{"formula": "NH2/NH-terminated amorphous Si3N4 (4.3 NH2/nm², 4.3 NH/nm²)", "case": "reaction N-H* + Ru(EtCp)2 → N-Ru(EtCp)* + EtCpH (Ru(EtCp)2 = bis(ethylcyclopentadienyl)ruthenium) at a full inhibitor layer of benzoic acid (bound by PhCOOH + NH2* → C7H5O2* + NH3; 4.3 per nm²), 10 Pa gas pressure, 1.16 nm² cell", "xc": "transition-state theory on optB88-vdW//r²SCAN+rVV10", "remark": "not checked against measurements; from a constrained structure, not a true saddle; its edge-sharing tetrahedra may be unusually reactive; one patch of a glass that a learned potential made; the final products' energy is unknown; the slab has a lower form; with estimated vibrations", "log10 of the net rate per site in s⁻¹, ignoring competing reactions (150 °C)": -109.2, "log10 of the net rate per site in s⁻¹, ignoring competing reactions (250 °C)": -88.6, "log10 of the net rate per site in s⁻¹, ignoring competing reactions (350 °C)": -74.6}